DFT results

- layered hexagonal Al0.75Sc0.25N co-doped with 4.17 cat% Mg and 4.17 cat% Zr, held flat, no applied stress, one SQS realization with cell contents Al32Sc12Zr2Mg2N48: PBEsol (remark: not checked against measurements) lattice constant a 3.432 Å, lattice constant c 4.279 Å
- layered hexagonal AlN co-doped with 16.7 cat% Mg and 16.7 cat% Ge, held flat, no applied stress, one SQS realization with cell contents Al32Mg8Ge8N48: PBEsol (remark: not checked against measurements) lattice constant a 3.344 Å, lattice constant c 4.231 Å